First-principles data

We ran PBEsol ΔSCF on r²SCAN+rVV10 geometries on a C atom (in C3H9Si; bonded to 3 H and Si; one of 3 alike) of the adsorbed product of the step SiHMe3 → SiMe3* + H* on clean (111) surface of aluminum (coverage 0.91 × 10¹⁴ cm⁻²) (remark: not checked against measurements; the product may have lower forms) and found that its core-level C 1s binding-energy shift (relative to C bonded to 3 H and Si in gaseous SiHMe3, after adding the adsorbate-free surface's work function) is -1.85 eV.
We ran LAK with a full core hole on r²SCAN geometries on an O atom (neighbours In at 2.14 Å (which has 5 O), In at 2.15 Å (5 O), In at 2.26 Å (6 O), In at 2.40 Å (5 O); 2.37 Å from the defect) at an O vacancy (charge +2; the missing O was bonded to 4 In; nearest metals In at 2.1 Å, In at 2.2 Å, In at 2.5 Å, In at 2.6 Å and Zn at 3.4 Å) in In-Ga-Zn oxide (amorphous, 10:1:1 metal atomic ratio) (broadening width 1 eV, energies corrected to reproduce the experimental peak in ZnO) (remark: not checked against measurements; a learned potential made the glass) and found that its cross section at the 1st of 3 maxima in the O K-edge NEXAFS spectrum is 0.95 Mb, its cross section at the 2nd of 3 maxima in the O K-edge NEXAFS is 0.71 Mb and its O K-edge XANES peak cross-section (peak 3 of 3) is 0.37 Mb.
When the reaction Al(CH3CH(CH2)CH3)(iPr-amd)* → Al(CH3CH(CH2)CH3)* + iPr-amd* on Al/Cu-terminated η2-CuAl(001) (axes b < c < a) (iPr-amd: N,N'-diisopropylacetamidinate) is calculated with harmonic transition-state theory on r²SCAN+rVV10//rev-vdW-DF2 (remark: the same calculation in rev-vdW-DF2 missed its lab check on barriers), the log₁₀ of the forward rate constant k_f (s⁻¹) at 200 °C is 2.3, the log₁₀ of the forward rate constant k_f (s⁻¹) at 300 °C is 4.4, the log₁₀ of the forward rate constant k_f (s⁻¹) at 400 °C is 5.8 and the 300 °C reverse rate constant per site at unit coverages, log10(k/s⁻¹) is 6.2.
When a Rh atom occupying a Si lattice site in β-silicon nitride (charge -2, spin 3/2, about Cs symmetry, nucleus: N with 2 Si at 1.65 Å and 1 Rh at 2.07 Å, 2.07 Å from the atom with the most spin) is calculated with DD-PBE0 on HSE06 geometries, the ¹⁴N isotropic hyperfine coupling constant is 12.2 MHz, the dipolar hyperfine coupling T of ¹⁴N (A∥ = A_iso + 2T) is 1.11 MHz, the C_Q(¹⁴N) is -1.76 MHz and the N↑ − N↓ in the atom's Voronoi cell is 0.136 electrons.
We ran DD-PBE0 on HSE06 geometries on a complex of a Ca atom occupying a Hf lattice site and Cu at an interstitial site in monoclinic hafnium oxide (charge 0, spin 1/2, about C1 symmetry, nucleus: Ca with 7 O at 2.19 to 2.40 Å and 1 Cu at 2.52 Å, part of the defect, 2.52 Å from the atom with the most spin) (remark: the isotropic part lacks core polarization) and found that its A_iso(⁴³Ca) is 1.51 MHz and its anisotropic ⁴³Ca hyperfine constant b (A∥ = a + 2b) is -0.10 MHz.
We ran ωB97X-D3(BJ) on the oxidative addition reaction NiCl₂ + GeH₄ → NiH(GeH₃)Cl₂ in the gas phase (remark: spin-contaminated; a species has a lower, rearranged form) and found that its partial charge on the product's nickel atom (Hirshfeld scheme) is 0.15 e.
We ran HSE06 on a complex of an In vacancy and F at an interstitial site in bixbyite indium oxide (Ia3̄) (indium site having 6 oxygen neighbours, mean distance 2.19 Å, excess of spin-up over spin-down worth 1 μB at charge -1 and 0 μB at charge -2) (remark: one charge is never the lowest (negative U); the same atoms are lower as another defect; a lower electronic state was found; it has rearranged away from the named sites; such values missed their lab check) and found that its Franck–Condon energy E_FC in final charge state -2, from the ground-state geometry of initial charge state -1 is 2.89 eV.
When a Ce atom occupying a Ga lattice site in CuAu-ordered Ga₀.₅Al₀.₅As (P4̄m2) (alloy with an ordered atomic arrangement) is calculated with DD-RSH-CAM, the d_NN(Ce–As) at q = 0 is 2.80 angstrom and the Ce dopant offset from the lattice site at q = 0 is 0.17 angstrom.
When the reaction Ni(CH2CHCH2)(Cp)* → Ni(CH2CHCH)(Cp)* + H* on Ni-terminated δ-Ni2Si(100) (axes b < a < c) precovered with 5.7 CH3 per nm² (1.05 nm² cell) is calculated with harmonic transition-state theory on RPBE//rev-vdW-DF2 (remark: the layer rearranges into a higher form than its reference, and a lower one may exist; may be too fast, as any rise to the separated fragments isn't counted; the reactant is unbound in this method, so this means little), the log₁₀ of the forward rate constant k_f (s⁻¹) at 200 °C is -4.5, the log₁₀ of the forward rate constant k_f (s⁻¹) at 300 °C is -1.6 and the log₁₀ of the forward rate constant k_f (s⁻¹) at 400 °C is 0.5.
When the gas-phase dissociative electron attachment e⁻ + HfCl3(hmds) → HfCl2(hmds) + Cl⁻ (hmds: bis(trimethylsilyl)amido) is calculated with B2GP-PLYP-D3(BJ)//ωB97X-D3(BJ) (remark: not checked against measurements), the thermochemical threshold at 0 K is 1.80 eV.
When the transition state of the gas-phase protolysis SiH2Cl2 + HBr → SiH2BrCl + HCl (singlet path) is calculated with ωB97X-D3(BJ), the modulus of the imaginary frequency ω‡ is 271 cm⁻¹ and the Hirshfeld charge of the first reactant fragment is 0.10 e.
When an O atom (bonded to 3 Ga; 3.67 Å from the defect) at an O vacancy holding one H (charge +1; as H on metal; the missing O was bonded to 1 In, 1 Ga and 2 Zn; nearest metals Zn at 1.9 Å, Zn at 1.9 Å, In at 2.2 Å, Ga at 2.5 Å and Ga at 3.6 Å) in amorphous In-Ga-Zn oxide (In:Ga:Zn = 1:4:1) is calculated with HSE06 on r²SCAN geometries (remark: such values missed their lab check; a learned potential made the glass), the ¹⁷O quadrupole coupling constant (C_Q) is 5.90 MHz.
We ran r²SCAN on HSE06 geometries on a complex of a Ti atom occupying a Hf lattice site and a Si vacancy in hafnium silicate (I4₁/amd) (charge -1, spin 1/2, about C2v symmetry, nucleus: Si with 4 O at 1.62 to 1.64 Å, 3.36 Å from the atom with the most spin, mean of 2 alike) and found that its N↑ − N↓ in the atom's Voronoi cell is 0.000 electrons.
We ran r²SCAN+rVV10 on the band of the bend of SiH bonded to Ge and two Si (2 modes per cell) at the reacting site before the step Cl* + H* → HCl(g) (at two bonded surface atoms (Ge-Cl and Ge-H)) on Si(110) slab with H atoms on the remaining surface sites (computational cell 1.3 nm² in area) (remark: not checked against measurements) and found that its IR intensity per cell with the field normal to the surface is 1.7 km/mol.
We ran r²SCAN ΔSCF on r²SCAN+rVV10 geometries on a surface Ti atom (bonded to 5 O, and to O of the adsorbate; 1.3 Å below the adsorbate-free surface's top heavy atom; one of 2 alike) beside reacted HCOOH (split into CHO2 (on Ti) and H (on O)) on bare rutile TiO2(110) (coverage 0.87 per nm²) (remark: its calibration, in a metal, may not carry over; other products may be lower; less sure, as electrons probably drifted into a level that the hole pulls down; less sure for a transition metal in a compound) and found that its Ti 2p3/2 binding energy (referenced to the vacuum level of the adsorbate-free surface, calibrated to one measured line) is 463.95 eV.
We ran r²SCAN ΔSCF on r²SCAN+rVV10 geometries on an N atom (in a molecule with no bond to the surface; bonded to 2 H and C; accepting an H bond from O) of intact adsorbed BuNH2 on silylated SiO₂ (α-cristobalite, (101) face) with 2.4 –OSi(CH₃)₃ and 2.4 residual OH per nm² (coverage 0.61 × 10¹⁴ cm⁻²) (remark: not checked against measurements; one of several forms of this termination) and found that its core-level N 1s binding-energy shift (relative to N bonded to 2 H and C in gaseous BuNH2) is -0.63 eV, its initial-state part of the N 1s shift (relative to N bonded to 2 H and C in gaseous BuNH2) is 0.65 eV and its final-state (screening) part of the N 1s shift (relative to N bonded to 2 H and C in gaseous BuNH2) is -1.28 eV.